Computed values

According to revPBE, a neutral vacant aluminum site (VAl) (4-fold site) in Al4SnO8 in C2/m, #12 (calculated in a cell of 26 atoms) has a net magnetic moment of the simulation cell (spin only) of 3 μB and a maximum local spin moment of 0.534 μB.